First-principles data

trigonal Ga2PSb (P3m1), silicon-for-gallium substitution (next to 3 P and 1 Sb), 1 of 18 replaced
functional: GGA-PBEsol
energy of substitution: 1.26 eV

chalcopyrite zinc germanium diarsenide(110) surface (I-42d), d_slab = 7.9 Å
functional: LDA
electron affinity χ: 4.79 eV
experiment: ZnGeAs2 (chalcopyrite, I-42d): electron affinity = 4.2 eV

monoclinic intermetallic Ni3Bi4 (C2/m)
functional: GGA-PBE
calculated electronic band gap: 0.00 eV

orthorhombic gallium aluminum arsenide GaAl4As5(100) surface (Imm2), d_slab = 4.0 Å
functional: GGA-PBEsol
E_vac − E_VBM: 5.58 eV